Bi6RhThO32N8 (Cm) by HSE06 -> calculated energy band gap 3.33 eV
Ti3GaTl9O12 (Pm) by HSE06 -> calculated energy band gap 2.39 eV
CuLu2CsTeSe3 (Cmc2_1) by HSE06 -> calculated energy band gap 1.51 eV
Nd3NS3 (Pnma) by an optimally tuned hybrid (remark: 4f levels left out) -> calculated energy band gap 2.06 eV